Hf2Te6Ti (R-3), two-dimensional (2D) nanosheet, layer count 2
functional: GGA-PBEsol
calculated energy gap: 0.0 eV

AgCu2Se4V (P-42m), neutral Ag on the Cu site (Ag_Cu), supercell size: 32 atoms
functional: HSE
calculated largest spacing between adjacent energy levels near the Fermi level: 1.557 eV
calculated HOMO-LUMO energy gap ΔEHL: 1.557 eV

LaNb26C27 (Fm-3m)
functional: r²SCAN+D3(BJ)-ATM+SOC
average DOS within approximately ±0.4 eV of the Fermi level: 0.356 states/eV per atom

BiLaO4, (001) surface slab, thickness ≈ 10 Å, indices referred to the ordered cell
functional: vdW-DF-cx
E_vac − E_CBM: 5.2 eV

Fe2MnNi3 (Amm2)
functional: MEAM (force field)
mean atomic volume: 12 A^3/atom

Ge9Si7 (Pmm2), neutral vacancy on the Si sublattice (V_Si) (site 4 of 7), in the germanium-rich limit, using a cell of 32 atoms
functional: r²SCAN
ΔEf: 3.1 eV

TiAl3-type Pd3V, substitutional Fe on the Pd site (Fe_Pd) (site 2 of 2), 1 out of 24
functional: r²SCAN
remark: doubtful: the cells may be in different spin or electronic states, so their differences needn't come from the stated change
energy of substitution: -0.1 eV

zinc silicate (Zn2SiO4) (I-42m), (1 0 0)-oriented surface, 9.4 Å slab
functional: HSE
E_vac − E_VBM: 8.9 eV

O2Se6SiSn3 (C222)
functional: GGA-PBEsol
average DOS within approximately ±0.4 eV of the Fermi level: 0.387 states/eV per atom

Sn2GeSi9 (P1), neutral Ge-on-Si antisite (site 6 of 9), 24-atom cell
functional: HSE
calculated largest spacing between adjacent energy levels near the Fermi level: 0.769 eV
calculated HOMO-LUMO energy gap ΔEHL: 0.769 eV

Ga8S4Se3Te (Cm)
functional: MACE-MPA-0+D3(BJ) (machine-learned potential)
formation energy from the elements: -0.6 eV atom⁻¹

Mg5STe4 (1 0 0) (I-4m2), 9.0 Å slab
functional: optB86b-vdW
remark: doubtful: it includes the strain energy of another functional's geometry
γ_surf: 0.5 J/m²

Li3O4U (1 0 0) (I4/mmm), 6.7 Å slab
functional: PBEsol+U+SOC
remark: doubtful
magnetic moment: 0.0 μB per atom

WRh3 (P63/mmc), (10-11) surface, 15.9 Å film
functional: r²SCAN+SOC
work function: 4.6 eV

F5H2K2OV (C2/c)
functional: r²SCAN
highest spin moment of any atom: 1.622 Bohr magnetons

Bi2Sb4Se3Te6 (P1)
functional: optB88-vdW
calculated HOMO-LUMO energy gap ΔEHL: 0.158 eV

HfO6ScTa (1 0 0) (P42nm), 9.6 Å slab
functional: LDA
remark: doubtful: it includes the strain energy of another functional's geometry
γ_surf: 1.5 J/m²

Fe2Ni2PdPt (P4/mmm)
functional: HSE
average DOS within approximately ±0.2 eV of the Fermi level: 0.353 states/eV per atom
spin polarization ratio near the Fermi energy: -40.19 %

SSeZn2 (Pmc21)
functional: HSE
calculated largest spacing between adjacent energy levels near the Fermi level: 2.670 eV
calculated HOMO-LUMO energy gap ΔEHL: 2.670 eV

CSi6 (R3m), neutral vacancy on the Si sublattice (V_Si) (site 11 of 12), supercell size: 42 atoms
functional: r²SCAN
average DOS within approximately ±0.4 eV of the Fermi level: 0.133 states/eV per atom

Ru3Si2Ta (P4/mmm)
functional: HISS
calculated energy gap: 0.0 eV

BPd6Y2 (R-3m)
functional: GGA-PBEsol
average DOS within approximately ±0.2 eV of the Fermi level: 0.439 states/eV per atom

BaWFeP2 (I-4m2)
functional: LDA
magnetic moment: 0.4 μB per atom

Ga3GeLa3 (Imm2)
functional: SevenNet-0 (machine-learned potential)
mean atomic volume: 26 A^3/atom

PtRu2Sc3 (P-3m1), substitutional Ag on the Pt site (Ag_Pt), 1 out of 6
functional: r²SCAN+SOC
average DOS within approximately ±0.4 eV of the Fermi level: 0.381 states/eV per atom

lead(IV) sulfide (PbS2) (Pnnm)
functional: r²SCAN
mean atomic volume: 28 A^3/atom

Al6RuSi2 (10-10) (P-62m), 17.5 Å slab
functional: WC
remark: doubtful: it includes the strain energy of another functional's geometry
γ_surf: 1.0 J/m²

silver carbonate (Ag2CO3) (P-6), substitutional In on the C site (In_C) (site 3 of 3), 1 out of 6
functional: r²SCAN
lattice parameter along the a axis: 9.285 Å
unit-cell parameter c: 3.233 Å
⟨d⟩ from the doped site to its 3 NNs: 1.987 Å
per-atom volume change ΔV/V0: 3.651 %

AuBr6Cs2Cu (1 0 0) (I4/mmm), 3.8 Å slab
functional: HSE
average nearest-neighbor distance: 2.641 Å
film thickness measured between the outermost atomic centers: 3.457 Å
separation of the closest pair of atoms: 2.232 Å

C4Hf2NbTi (11-20) (R3m), 6.4 Å slab
functional: HSEsol
calculated energy gap: 0.0 eV

HfPTi (P31m)
functional: HSE12s
average DOS within approximately ±0.4 eV of the Fermi level: 0.675 states/eV per atom

Cl6Cu2InTl (R-3), neutral Cl on the In site (Cl_In), 40-site supercell, all Δμ = 0 relative to the elemental phases
functional: MACE-MPA-0 (machine-learned potential)
ΔEf: 4.4 eV